Calculated properties

## Si(NH2)3-NH2 + H3PO4 reaction in water (Si–N bond breaking, silicon nitride cluster model), associative attack at 1 molar etchant, with 3 more water molecules included explicitly
r2SCAN-D4/SMD//B3LYP-D4 results
remark: this method missed its lab check; ωB97M-V's Si-N barriers are far below those from measured etch rates
largest free energy barrier at 25 °C measured from the reactants or any preceding minimum: 42.2 kJ/mol
log10 k (Eyring, per bond, k in s⁻¹, 25 °C, 1 M etchant): 5.4

## aqueous cleavage of the Si-B bond of SiH2(OH)-BH3⁻ (a cluster model of boron-doped silicon) by OH⁻, 3 additional explicit water molecules, 1 M etchant, direct pathway without adduct formation
LC-ωPBE-D3(BJ)/SMD//B3LYP-D4 results
remark: this method missed its lab check; continuum solvation is poor at so high a charge
largest free energy barrier at 25 °C measured from the reactants or any preceding minimum: 160.0 kJ/mol
log10 k (Eyring, per bond, k in s⁻¹, 25 °C, 1 M etchant): -15.2

## aqueous cleavage of the Si-Si bond of SiH3-SiH3 (a cluster model of silicon) by water (helped by F⁻), 3 additional explicit water molecules, 1 M etchant, direct pathway without adduct formation
ωB97M-V/SMD//B3LYP-D4 results
remark: this method missed its lab check; rough, as its top isn't a saddle
largest free energy barrier at 25 °C measured from the reactants or any preceding minimum: 102.3 kJ/mol
log10 k (Eyring, per bond, k in s⁻¹, 25 °C, 1 M etchant): -5.1
per-bond log_10(k_TST/L mol⁻¹ s⁻¹) at 25 °C in the dilute limit: -5.1

## Si–Si cleavage step in silicon wet etching by aqueous HF/acetic acid (cluster model SiH2(SiH3)-SiH3), 3 additional explicit water molecules, 1 M preassociated etchant, associative pathway
ωB97M-V/SMD//B3LYP-D4 results
remark: this method missed its lab check
largest free energy barrier at 25 °C measured from the reactants or any preceding minimum: 102.3 kJ/mol
log10 of the Eyring rate constant per bond (s⁻¹) at 25 °C and 1 M preassociated etchant: -5.1

## aqueous cleavage of the Si-Si bond of SiH(OH)-SiH2 in the ring SiH(OH)(SiH2)4 (a cluster model of amorphous silicon) by water, neat H₂O, direct path not via an adduct, 3 added explicit H₂O
ωB97M-V/SMD//B3LYP-D4 results
remark: this method missed its lab check
largest free energy barrier at 25 °C measured from the reactants or any preceding minimum: 85.5 kJ/mol
common logarithm of the transition-state theory (TST) rate per bond per second in pure water at 25 °C: -2.2

## water attack on cluster-modeled SiO2 (Si(OSiH3)F2-OSiH3) with Si-O bond rupture in aqueous solution, microsolvated by 3 additional waters, in pure water, associative channel
ωB97M-V/SMD//B3LYP-D4 results
remark: this method missed its lab check
largest free energy barrier at 25 °C measured from the reactants or any preceding minimum: 43.2 kJ/mol
common logarithm of the transition-state theory (TST) rate per bond per second in pure water at 25 °C: 5.2

## the aqueous cleavage of the B-N bond of B(OH)2-NHB(NH2)2 (a cluster model of boron nitride) by acid hydrolysis with H3O⁺, 3 further explicit waters, etchant at 1 mol/L, associative path
LC-ωPBE-D3(BJ)/SMD//B3LYP-D4 results
remark: this method missed its lab check
largest free energy barrier at 25 °C measured from the reactants or any preceding minimum: 46.0 kJ/mol
log10 k (Eyring, per bond, k in s⁻¹, 25 °C, 1 M etchant): 4.7

## OH⁻-induced rupture of the Si–C bond of Si(OH)3-CH2SiH3 (a molecular model of SiC or SiCO) in aqueous media, no further explicit waters, etchant at 1 mol/L, associative path
r2SCAN-D4/SMD//B3LYP-D4 results
remark: this method missed its lab check; with so few waters the separated reactants lie too high, so the etchant seems too reactive
largest free energy barrier at 25 °C measured from the reactants or any preceding minimum: 81.6 kJ/mol
log10 k (Eyring, per bond, k in s⁻¹, 25 °C, 1 M etchant): -1.5

## the aqueous cleavage of the Si-O bond of SiF2-O in the ring SiF2O(SiH2O)2 (a cluster model of strained SiO2) by water, 3 further explicit waters, in pure water, an alternative to the lowest path found, associative path
r2SCAN-D4/SMD//B3LYP-D4 results
remark: this method missed its lab check
largest free energy barrier at 25 °C measured from the reactants or any preceding minimum: 35.6 kJ/mol

## the aqueous cleavage of the Si-O bond of Si(OH)3-OSi(OH)3 (a cluster model of SiO2) by H2F3⁻, 3 further explicit waters, etchant at 1 mol/L, associative path
ωB97M-V/C-PCM//B3LYP-D4 results
remark: this method missed its lab check
largest free energy barrier at 25 °C measured from the reactants or any preceding minimum: 39.1 kJ/mol
log10 k (Eyring, per bond, k in s⁻¹, 25 °C, 1 M etchant): 5.9

## HF-assisted hydrolysis of the Si-Br bond of Si(SiH3)3-Br (cluster model of halogen-etched Si) in water, associative attack at 1 molar etchant, with 3 more water molecules included explicitly
DLPNO-CCSD(T)/CBS//B3LYP-D4 plus ωB97M-V/SMD solvation results
remark: this method missed its lab check; rough, as its top isn't a saddle
Δ‡G at 25 °C (greatest increase from the reactants or any preceding local minimum, counting those off the path): 42.9 kJ/mol
log10 k (Eyring, per bond, k in s⁻¹, 25 °C, 1 M etchant): 5.3

## Ge cluster model GeH(GeH3)F-GeH3 undergoing Ge-Ge oxidation by peroxyacetic acid in water, 3 extra explicit H2O, [etchant] = 1 M, one-step oxidation, not the lowest path found
PBE0-D3(BJ)/SMD//B3LYP-D4 results
remark: this method missed its lab check; ωB97M-V's barriers for Ge and SiGe are far above those from measured etch rates
largest free energy barrier at 25 °C measured from the reactants or any preceding minimum: 108.1 kJ/mol

## HCl attack on an Al(OH)2(H2O)-SbH2 cluster representing AlSb with Al–Sb bond rupture in aqueous medium, route starting with metal binding of the new group, in 1 M pre-associated etchant with 3 extra explicit solvent waters
ωB97M-V/SMD//B3LYP-D4 results
remark: this method missed its lab check; the metal has fewer neighbors than in many solids, so may react far more easily than its film; the metal may hold too few waters; ωB97M-V's barriers on metals are below measured ones
largest free energy barrier at 25 °C measured from the reactants or any preceding minimum: 32.0 kJ/mol
log10 of the Eyring rate constant per bond (s⁻¹) at 25 °C and 1 M preassociated etchant: 7.2

## cleavage of the Zr–O bond by aqueous H2PO4⁻ in the Zr(OH)3-OZr(OH)3 cluster model of ZrO2, with 3 extra explicit water molecules and 1 M etchant, route where the new group first attaches to the metal
PBE0-D3(BJ)/SMD//B3LYP-D4 results
remark: this method missed its lab check; the metal has fewer neighbors than in many solids, so may react far more easily than its film; the metal may hold too few waters; ωB97M-V's barriers on metals are below measured ones; forms with a further bridge, which can be much lower, were left out
largest free energy barrier at 25 °C measured from the reactants or any preceding minimum: 43.9 kJ/mol
log10 k (Eyring, per bond, k in s⁻¹, 25 °C, 1 M etchant): 5.1

## hydrolytic Si–Si scission of SiH2(OH)-Si(GeH3)3, a cluster model for SiGe, in water, neat H₂O, direct path not via an adduct, 3 added explicit H₂O
r2SCAN-D4/SMD//B3LYP-D4 results
remark: this method missed its lab check
largest free energy barrier at 25 °C measured from the reactants or any preceding minimum: 78.8 kJ/mol
common logarithm of the transition-state theory (TST) rate per bond per second in pure water at 25 °C: -1.0

## cleavage of the Ge–O bond by aqueous HF2⁻ in the GeH2(SiH3)-OH cluster model of SiGe, associative alternative to the lowest reaction path identified, at 1 M etchant with 3 more explicit waters
PBE0-D3(BJ)/SMD//B3LYP-D4 results
remark: this method missed its lab check; rough, as a constrained structure stands in for a saddle
largest free energy barrier at 25 °C measured from the reactants or any preceding minimum: 52.7 kJ/mol

## the aqueous cleavage of the Si-N bond of Si(NH2)3-NHSi(CH3)3 (a cluster model of SiCN) by water (helped by H3PO4), 3 further explicit waters, etchant at 1 mol/L, associative path
ωB97M-V/C-PCM//B3LYP-D4 results
remark: this method missed its lab check; the vibrations don't confirm a saddle; probably overstates the barrier, as another protonated group would leave first; ωB97M-V's Si-N barriers are far below those from measured etch rates
Δ‡G at 25 °C (greatest increase from the reactants or any preceding local minimum, counting those off the path): 88.7 kJ/mol
log10 k (Eyring, per bond, k in s⁻¹, 25 °C, 1 M etchant): -2.7

## aqueous cleavage of the Hf-O bond of Hf(OH)3-OZr(OH)3 (a cluster model of doped or mixed HfO2) by F⁻, with 3 extra explicit water molecules and 1 M etchant, route where the new group first attaches to the metal
ωB97M-V/SMD//B3LYP-D4 results
remark: this method missed its lab check; the metal has fewer neighbors than in many solids, so may react far more easily than its film; the metal may hold too few waters; ωB97M-V's barriers on metals are below measured ones; forms with a further bridge, which can be much lower, were left out
largest free energy barrier at 25 °C measured from the reactants or any preceding minimum: 60.9 kJ/mol
log10 k (Eyring, per bond, k in s⁻¹, 25 °C, 1 M etchant): 2.1

## water attack on cluster-modeled SiO2 (SiF3-OSi(OH)2F) with Si-O bond rupture in aqueous solution, 3 additional explicit water molecules, pure water, associative pathway, not the lowest one found
r2SCAN-D4/SMD//B3LYP-D4 results
remark: this method missed its lab check
largest free energy barrier at 25 °C measured from the reactants or any preceding minimum: 24.4 kJ/mol

## the aqueous cleavage of the Si-O bond of Si(OSiH3)2(OH)-OSiH3 (a cluster model of SiO2) by H2O2 (keeping its O-O bond), 3 further explicit waters, etchant at 1 mol/L, an alternative to the lowest path found, associative path
ωB97M-V/SMD//B3LYP-D4 results
remark: this method missed its lab check
largest free energy barrier at 25 °C measured from the reactants or any preceding minimum: 88.2 kJ/mol

## Si–F hydrolysis of Si(OH)F2-F (aqueous, HF-assisted), associative attack at 1 molar etchant, with 3 more water molecules included explicitly
DLPNO-CCSD(T)/CBS//B3LYP-D4 plus ωB97M-V/SMD solvation results
remark: this method missed its lab check
Δ‡G at 25 °C (greatest increase from the reactants or any preceding local minimum, counting those off the path): 73.5 kJ/mol
log10 k (Eyring, per bond, k in s⁻¹, 25 °C, 1 M etchant): -0.1

## NH3-mediated water attack that cleaves the Si–O bond of Si(CH3)3-OSiH3 (a molecular model of a low-κ organosilicate) in aqueous solution, 3 additional explicit water molecules, 1 M etchant, direct pathway without adduct formation
ωB97M-V/SMD//B3LYP-D4 results
remark: this method missed its lab check
largest free energy barrier at 25 °C measured from the reactants or any preceding minimum: 93.4 kJ/mol
log10 k (Eyring, per bond, k in s⁻¹, 25 °C, 1 M etchant): -3.6
per-bond log_10(k_TST/L mol⁻¹ s⁻¹) at 25 °C in the dilute limit: -3.6

## HF pathway for Si–N cleavage of the SiO_xN_y model cluster Si(NHSiH3)(OSiH3)(OH)-NHSiH3 in water, associative attack at 1 molar etchant, with 3 more water molecules included explicitly
LC-ωPBE-D3(BJ)/SMD//B3LYP-D4 results
remark: this method missed its lab check; ωB97M-V's Si-N barriers are far below those from measured etch rates
largest free energy barrier at 25 °C measured from the reactants or any preceding minimum: 52.5 kJ/mol
log10 k (Eyring, per bond, k in s⁻¹, 25 °C, 1 M etchant): 3.6

## the aqueous cleavage of the Si-O bond of Si(OSiH3)2(OH)-OH (a cluster model of SiO2) by F⁻, 3 further explicit waters, etchant at 1 mol/L, an alternative to the lowest path found, associative path
r2SCAN-D4/SMD//B3LYP-D4 results
remark: this method missed its lab check
largest free energy barrier at 25 °C measured from the reactants or any preceding minimum: 74.7 kJ/mol

## cleavage of the Si–Ge bond by aqueous HF2⁻ in the Si(GeH3)F2-GeH3 cluster model of SiGe, associative alternative to the lowest reaction path identified, at 1 M etchant with 3 more explicit waters
ωB97M-V/C-PCM//B3LYP-D4 results
remark: this method missed its lab check; ωB97M-V's barriers for Ge and SiGe are far above those from measured etch rates
largest free energy barrier at 25 °C measured from the reactants or any preceding minimum: 33.8 kJ/mol

## wet-etch step in which aqueous HF2⁻ breaks the Si-O bond of the SiGe oxide model SiF3-OGe(OH)3, with 3 extra explicit solvent waters and 1 molar etchant, a second alternative (associative) to the lowest-lying pathway found
r2SCAN-D4/SMD//B3LYP-D4 results
remark: this method missed its lab check; rough, as a constrained structure stands in for a saddle
largest free energy barrier at 25 °C measured from the reactants or any preceding minimum: 28.9 kJ/mol

## the aqueous cleavage of the Sn-O bond of Sn(OH)3-OSn(OH)3 (a cluster model of SnO2) by OH⁻, 1 further explicit water, etchant at 1 mol/L, hydrolysis
r2SCAN-D4/SMD//B3LYP-D4 results
remark: this method missed its lab check; the metal has fewer neighbors than in many solids, so may react far more easily than its film; the metal may hold too few waters; with so few waters the separated reactants lie too high, so the etchant seems too reactive; ωB97M-V's barriers on metals are below measured ones; forms with a further bridge, which can be much lower, were left out
largest free energy barrier at 25 °C measured from the reactants or any preceding minimum: 44.0 kJ/mol
log10 k (Eyring, per bond, k in s⁻¹, 25 °C, 1 M etchant): 5.1

## Si–N bond-breaking reaction of SiF3-NHSiH3 (a cluster representing silicon nitride) with HF and H3PO4 in water, 1 M pre-complexed etchant, +3 explicit H2O, associative route, alternative to the lowest route found
PBE0-D3(BJ)/SMD//B3LYP-D4 results
remark: this method missed its lab check; rough, as a constrained structure stands in for a saddle; the vibrations don't confirm a saddle; ωB97M-V's Si-N barriers are far below those from measured etch rates
largest free energy barrier at 25 °C measured from the reactants or any preceding minimum: 52.1 kJ/mol

## reaction Si(SiH3)F2-SiH3 + H2F3⁻ (Si-Si cleavage, aqueous, Si cluster model), associative attack at 1 molar etchant, with 3 more water molecules included explicitly
LC-ωPBE-D3(BJ)/SMD//B3LYP-D4 results
remark: this method missed its lab check; rough, as its top isn't a saddle
largest free energy barrier at 25 °C measured from the reactants or any preceding minimum: 86.4 kJ/mol
log10 k (Eyring, per bond, k in s⁻¹, 25 °C, 1 M etchant): -2.3

## oxidation of the Si–Si bond in the silicon cluster model Si(SiH3)(OH)F–SiH3 by aqueous peracetic acid, multistep oxidation in 1 M etchant with 3 extra explicit solvent waters
PBE0-D3(BJ)/SMD//B3LYP-D4 results
remark: this method missed its lab check
largest free energy barrier at 25 °C measured from the reactants or any preceding minimum: 50.6 kJ/mol
log10 k (Eyring, per bond, k in s⁻¹, 25 °C, 1 M etchant): 3.9

## aqueous oxidation of the Si-H bond of Si(SiH3)3-H (a cluster model of silicon) by H2O2 with HF, one-step oxidation by 1 molar preassociated etchant with 3 added explicit waters
ωB97M-V/SMD//B3LYP-D4 results
remark: this method missed its lab check; B3LYP-D4 and ωB97M-V disagree, so the saddle may be misplaced; probably too high, as this functional overestimates saddles with a long O-O bond
largest free energy barrier at 25 °C measured from the reactants or any preceding minimum: 163.5 kJ/mol
log10 of the Eyring rate constant per bond (s⁻¹) at 25 °C and 1 M preassociated etchant: -15.9

## the aqueous cleavage of the Si-N bond of Si(OH)3-NHSi(CH3)3 (a cluster model of SiCN) by OH⁻, 3 further explicit waters, etchant at 1 mol/L, an alternative to the lowest path found, associative path
r2SCAN-D4/SMD//B3LYP-D4 results
remark: this method missed its lab check; ωB97M-V's Si-N barriers are far below those from measured etch rates
largest free energy barrier at 25 °C measured from the reactants or any preceding minimum: 56.0 kJ/mol